Task: estimate the SevenNet-l3i5 (machine-learned potential) result for NaFeBr4 (space group P4/mmm).
Answer: enthalpy of formation -0.64 eV per atom